Computed values

B2GP-PLYP-D3(BJ)//ωB97X-D3(BJ) predicts that the gas-phase reaction e + GeF2Br → GeF2 + Br⁺ + 2e (remark: not checked against measurements) has a thermochemical threshold E_th(0 K) of 12.75 eV.
DFT-HSE06 predicts that Au on Si's site next to interstitial F in diamond cubic Si [Fd-3m] (charge 0, spin 1, about Cs symmetry, nucleus: F with 1 Si at 1.62 Å, part of the defect, 3.01 Å from the atom with the most spin) (remark: the ground state is unsure) has an atomic spin population (Voronoi partitioning) of 0.026 electrons and a p-orbital spin population in the atom's PAW sphere of 0.005 electrons.
rev-vdW-DF2//r2SCAN+rVV10 gives the reaction HF(g) → HF(surface, split or whole) on initially clean wurtzite ZnO(10-10) surface after adsorption of 1.5 HF molecules per nm² (1.34 nm² surface cell) (remark: not checked against measurements) a mean ΔE_rxn from zero up to this coverage of -1.58 eV and a mean ΔE_rxn from 0.7 nm⁻² up to this coverage of -1.83 eV.
DFT-r2SCAN predicts that Re replacing Si (Re_Si) in beta-Si3N4 [P63/m] (total magnetic moment 0 μB for q = -1 and 1 μB for q = -2, metastable configuration at q = -1) (remark: one charge is never the lowest (negative U); such energies were too low in their lab check) has a vertical luminescence energy for conduction-band electron capture, initial defect charge -1 of 2.06 eV, a vertical absorption energy for exciting an electron from the defect at charge -2 to the conduction band of 3.74 eV, a classical (Franck-Condon) emission energy for radiative hole capture at charge -2 of 1.25 eV and a vertical photoionisation energy for hole release from charge state -1 of 2.93 eV.
r2SCAN+rVV10 with HSE06 band edges predicts that Mg replacing Sb (Mg_Sb) in rhombohedral Sb2Te3 [R-3m] (μ_i = μ_i(pure element) for every species) (remark: an unsure finite-size correction; not checked against measurements) has a midgap formation energy of -1.84 eV and an equilibrium charge state for a mid-gap Fermi level of -1 e.
B2GP-PLYP-D3(BJ)//ωB97X-D3(BJ) gives gaseous NiPr2 (name: diisopropylaminyl radical) (remark: not checked against measurements) a vertical IP of 8.75 eV, an adiabatic ionisation energy to the rearranged cation of 5.05 eV, an EA_v of 0.47 eV and a vertical detachment energy of the anion of 0.88 eV.
r2SCAN+rVV10 on rescaled PBEsol geometries gives the (110) surface of NiSi2 (fluorite structure, unreconstructed, terrace ending in a whole Si-Ni-Si layer, vicinal to (111), second lowest-energy edge termination in PBEsol at midway chemical potentials, whose least coordinated atom is Ni with 4 neighbours, with 1 fewer Si atom per period than the crystal and its terraces would have) (remark: not checked against measurements) a specific surface energy (chemical potentials midway between the pure elements' limits) of 2.12 J/m².
r2SCAN+rVV10//rev-vdW-DF2 gives Si-terminated hexagonal MoSi2(10-11) with adsorbed HCN (remark: the same calculation in rev-vdW-DF2 missed its lab check on binding energies) a Gibbs free energy change on adsorption (harmonic) at 200 °C and 10 Pa of -0.95 eV, a Gibbs free energy change on adsorption (harmonic) at 300 °C and 10 Pa of -0.68 eV and a Gibbs free energy change on adsorption (harmonic) at 400 °C and 10 Pa of -0.41 eV.
transition-state theory on r2SCAN+rVV10 (no better than guessing on published processes) gives the initial uptake of MoCl5 after the inhibitor pyridine (100 Pa; a full layer wherever it stays) on bare Mo(110) versus β-Si3N4(0001) with 6.0 OH and 6.0 NH per nm² (precursor at 10 Pa) (remark: this method missed its lab check on sticking probabilities; first steps on ideal surfaces, not a film's selectivity; the slab has a lower form; this approach missed its lab check on selectivity; uptake on Mo(110) may be too high; uptake on hydroxylated Si3N4 may be too high) a log10 of the uptake rate on Mo(110) over that on hydroxylated Si3N4 at 400 °C of 4.8.
r2SCAN+rVV10//rev-vdW-DF2 predicts that the reaction AlH(Cp)* → AlH* + (Cp)* on Al-terminated Al3Ta(110) (remark: the same calculation in rev-vdW-DF2 missed its lab check; the saddle has no imaginary mode on a rigid slab) has a forward barrier E_a,fwd, referenced to the adsorbed reactant of 0.77 eV.
DD-r2SCAN predicts that interstitial Pt (Pt_i) in GaN (spin magnetic moments of 1 and 0 μB in charge states +1 and 0, respectively) (remark: such barriers missed their lab check, and real ones can be far lower) has a classical electron capture barrier at charge +1 from the configuration coordinate diagram of 0.55 eV, a Marcus barrier for electron capture in charge state +1 of 0.91 eV and a Marcus barrier for hole capture in charge state 0 of 0.17 eV.
DFT-r2SCAN gives an O atom (bonded to 4 In; 2.85 Å from the defect) at interstitial H (charge -1; as a hydroxyl; nearest metals In at 2.6 Å, In at 2.7 Å, In at 2.8 Å, In at 2.9 Å and In at 3.0 Å) in am-In2O3 (remark: such values missed their lab check; a learned potential made the glass; metals trap two of the electrons, and in HSE06 such forms are almost never as stable as charge +1; includes a lasting rearrangement of the glass) a ¹⁷O C_Q of 1.53 MHz and an asymmetry η_Q of the quadrupole coupling tensor of 0.36.